DFT results

- α-cristobalite SiO2(101) slab bearing 4.9 single silanols (≡Si-OH) per square nanometer of surface, band of the symmetric C-H stretch of CH3 bonded to O (2 modes per cell) at the reacting site after the step O-Hf(OMe)3* + H2O → O-Hf(OH)(OMe)2* + MeOH (earlier: Hf(OMe)4 monomer binds at O-H and loses OMe as MeOH), slab model with a cell area of 1.6 nm²: rev-vdW-DF2 (remark: not checked against measurements; the product may have lower forms) infrared intensity I⊥ (per cell, field perpendicular to the surface plane) 57 km/mol